Task: estimate the HISS result for the (11-20) hexagonal ordered Na0.5Li0.5O surface [P63/mmc] (4.9 Å thick).
Answer: calculated band gap 4.3 eV

Task: estimate the HSE06 result for the (1 0 0) alpha-HoSF surface (3.7 Å thick).
Answer: calculated band gap 4.1 eV

Task: estimate the HSE06 result for a (110) slab of Sc3RuAg2 (ca. 9 Å thick, in the ordered crystal's own setting).
Answer: calculated band gap 0.0 eV

Task: estimate the HSE06 result for monoclinic Ca5N2Se2 [C2/m].
Answer: calculated band gap 2.1 eV

Q: What does HSE06 give for the (100) surface of TaCo3 [I4/mmm] (3.6 Å film)?
A: The calculated band gap is 0.0 eV.

Task: estimate the WC result for the (11-20) rhombohedral RuNi2Cu2 surface [R-3m] (6.4 Å thick).
Answer: calculated band gap 0.0 eV

Q: What does HSE06 give for the (11-20) trigonal SrMgZn2Ge2 surface [P-3m1] (10.7 Å thick)?
A: The calculated band gap is 0.0 eV.

Q: What does HSE06 give for the (0 0 1) baryte-type CsMnO4 surface (4.0 Å thick)?
A: The calculated band gap is 3.7 eV.

Q: What does r2SCAN give for a (110) slab of LaCu2 (≈13-Å-thick layer)?
A: The calculated band gap is 0.0 eV.

Q: What does r2SCAN give for the (100) surface of SrNi5P2 [Immm] (9.1 Å film)?
A: The calculated band gap is 0.0 eV.

Q: What does CAM-B3LYP give for monoclinic SbNS [P21/c]?
A: The calculated band gap is 4.3 eV.

Q: What does HSE06 give for tetragonal ordered Rb0.5K0.5N3 [I422]?
A: The calculated band gap is 5.5 eV.

Q: What does HSE12s give for the (10-10) surface of SrLa2 [P-3m1] (6.6 Å film)?
A: The calculated band gap is 0.0 eV.

Task: estimate the PBEsol result for the (100) surface of Ga2BAs3 [I-4m2] (9.4 Å film).
Answer: calculated band gap 0.0 eV

Q: What does HSE06 give for a (100) film of Fe4Pt2Pd2Ni (about 11 Å thick (on the ordered crystal's own axes), with Mn for the outermost Pd)?
A: The calculated band gap is 0.0 eV.

Task: estimate the r2SCAN result for the (100) surface of RbLiCl2 [P4/nmm] (4.7 Å film).
Answer: calculated band gap 5.8 eV

Q: What does r2SCAN+rVV10 give for the (0 0 1) tetragonal HfNbSn surface [I4/mmm] (15.2 Å thick)?
A: The calculated band gap is 0.0 eV.

Q: What does HSE06 give for Ti3Fe4Ga [P4/mmm]?
A: The calculated band gap is 0.0 eV.

Q: What does r2SCAN give for BeNaAgSnSe4 [I-4]?
A: The calculated band gap is 0.6 eV.

Task: estimate the PBEsol result for orthorhombic ordered LaAl0.5Ga0.5 [Cmcm].
Answer: calculated band gap 0.0 eV

Q: What does HSE06 give for the (11-20) hexagonal perovskite RbCoCl3 surface [P63/mmc] (6.9 Å thick) (remark: doubtful: the cell's symmetry or starting geometry may have kept it from a lower structure)?
A: The calculated band gap is 4.3 eV.

Q: What does optPBE-vdW give for the (100) surface of V5Al3 [I-4m2] (9.2 Å film)?
A: The calculated band gap is 0.0 eV.

Q: What does PBEsol+D3 give for BaAs3 [C2/m]?
A: The calculated band gap is 0.0 eV.

Q: What does r2SCAN give for the (100) surface of Sr3AsBi [Pmmn] (9.6 Å film)?
A: The calculated band gap is 0.6 eV.